- low-density a-InGaZnO4 (5.53 g/cm³) with interstitial H, 168-atom supercell, sample 5, E_F at the CBM, referenced to ½H2: HSE (remark: a learned potential made the glass; not checked against measurements) formation energy at the most stable site (charge +1) -1.27 eV, formation energy at the most stable site (charge -1, counting only the hydride at -1) 0.07 eV